Ag3SiS4 (space group Pmn21) by DFT (r2SCAN) → interband ε2 (0.5 eV) 20, interband ε2 (0.75 eV) 6.5, interband ε2 (1 eV) 4.0, interband ε2 (1.25 eV) 3.1, interband ε2 (1.5 eV) 1.9, interband ε2 (2 eV) 0.94
Rh2PdPt3 (space group P4/mmm) by DFT (r2SCAN) → interband ε2 (0.5 eV) 246, interband ε2 (0.75 eV) 119, interband ε2 (1 eV) 61, interband ε2 (1.25 eV) 40, interband ε2 (1.5 eV) 32, interband ε2 (2 eV) 23
NiPdAs (space group Pnma) by DFT (r2SCAN) → interband ε2 (3 eV) 11, interband ε2 (5 eV) 7.1
PdIn2 (space group I4/mcm) by DFT (r2SCAN) → interband ε2 (0.5 eV) 98, interband ε2 (0.75 eV) 61, interband ε2 (1 eV) 42, interband ε2 (1.25 eV) 27, interband ε2 (1.5 eV) 19, interband ε2 (2 eV) 10
TaMoN (space group P4/nmm) by DFT (r2SCAN) → interband ε2 (3 eV) 16, interband ε2 (5 eV) 16
La2Ag3Zn (space group Pmm2) by DFT (r2SCAN) → interband ε2 (3 eV) 5.5, interband ε2 (5 eV) 5.4
Ni2PdBi4 (space group C2/m) by DFT (r2SCAN) → interband ε2 (3 eV) 14, interband ε2 (5 eV) 5.7
Rh4PtGa (space group Cmmm) by DFT (r2SCAN) → interband ε2 (0.5 eV) 124, interband ε2 (0.75 eV) 107, interband ε2 (1 eV) 74, interband ε2 (1.25 eV) 65, interband ε2 (1.5 eV) 52, interband ε2 (2 eV) 28
FeNi2Zn (space group I4/mmm) by DFT (r2SCAN) → interband ε2 (0.5 eV) 39, interband ε2 (0.75 eV) 26, interband ε2 (1 eV) 20, interband ε2 (1.25 eV) 18, interband ε2 (1.5 eV) 19, interband ε2 (2 eV) 28
Sc3Cu7Zn2 (space group R-3m) by DFT (r2SCAN) → interband ε2 (3 eV) 9.8, interband ε2 (5 eV) 6.1
YZr2Al2 (space group P4/mbm) by DFT (r2SCAN) → interband ε2 (3 eV) 13, interband ε2 (5 eV) 9.2
NbV2Sn (space group P4/mmm) by DFT (r2SCAN) → interband ε2 (3 eV) 19, interband ε2 (5 eV) 10
Sc2MoC3 (space group Pbam) by DFT (r2SCAN) → interband ε2 (0.5 eV) 39, interband ε2 (0.75 eV) 33, interband ε2 (1 eV) 30, interband ε2 (1.25 eV) 22, interband ε2 (1.5 eV) 21, interband ε2 (2 eV) 13
Pt8AuB5 (space group C2/m) by DFT (r2SCAN) → interband ε2 (0.5 eV) 80, interband ε2 (0.75 eV) 40, interband ε2 (1 eV) 27, interband ε2 (1.25 eV) 27, interband ε2 (1.5 eV) 26, interband ε2 (2 eV) 19
ScIrZn (space group P-62m) by DFT (r2SCAN) → interband ε2 (3 eV) 18, interband ε2 (5 eV) 12
Ca4InSn3 (space group Pmm2) by DFT (r2SCAN) → interband ε2 (0.5 eV) 7.1, interband ε2 (0.75 eV) 6.8, interband ε2 (1 eV) 7.9, interband ε2 (1.25 eV) 9.0, interband ε2 (1.5 eV) 13, interband ε2 (2 eV) 14
ordered TiFeNiGa0.5Al0.5 (space group P-4m2) by DFT (r2SCAN) → interband ε2 (3 eV) 23, interband ε2 (5 eV) 8.8
ZrFe6Ge6 (space group P6/mmm) by DFT (r2SCAN) → interband ε2 (3 eV) 17, interband ε2 (5 eV) 13
BaSrAu3 (space group Cmcm) by DFT (r2SCAN) → interband ε2 (0.5 eV) 44, interband ε2 (0.75 eV) 23, interband ε2 (1 eV) 13, interband ε2 (1.25 eV) 14, interband ε2 (1.5 eV) 17, interband ε2 (2 eV) 10
Y2IrIn (space group P4/mmm) by DFT (r2SCAN) → interband ε2 (3 eV) 13, interband ε2 (5 eV) 9.5
Ba3Mg7Zn4 (space group C2/m) by DFT (r2SCAN) → interband ε2 (3 eV) 8.1, interband ε2 (5 eV) 2.6
KNaAsSe3 (space group Cmcm) by r2SCAN+rVV10 → interband ε2 (0.5 eV) 0.00, interband ε2 (0.75 eV) 0.09, interband ε2 (1 eV) 0.63, interband ε2 (1.25 eV) 0.63, interband ε2 (1.5 eV) 0.53, interband ε2 (2 eV) 1.1
Y4Si3 (space group I-43d) by DFT (r2SCAN) → interband ε2 (3 eV) 10, interband ε2 (5 eV) 7.7
LaZn9In2 (space group R-3m) by DFT (r2SCAN) → interband ε2 (0.5 eV) 171, interband ε2 (0.75 eV) 123, interband ε2 (1 eV) 80, interband ε2 (1.25 eV) 55, interband ε2 (1.5 eV) 49, interband ε2 (2 eV) 31